DFT results

With rev-vdW-DF2, we obtain for the band of the antisymmetric C-H stretch of CH3 bonded to Si (4 modes per cell) at the reacting site after the step O-H* + SiMe2(NMe2)2 → O-SiMe2(NMe2)* + HNMe2 on α-cristobalite SiO₂(101) with a single-silanol density of 4.9 nm⁻² (1.6 nm² cell) (remark: such values missed their lab check in r2SCAN+rVV10; the product may have lower forms) an intensity-weighted centroid of the harmonic frequencies of 3016 cm⁻¹.
With GGA-PBEsol, we obtain for the band of the scissor of BH2 bonded to Si (one mode per cell) at the reacting site after the step BH3(g) → BH2* + H* (at two bonded surface atoms (bare Si and bare Si)) on otherwise hydrogen-covered silicon (110) face (1.3 nm² cell) (remark: the product may have lower forms) a ν̃_harm of 1042 cm⁻¹.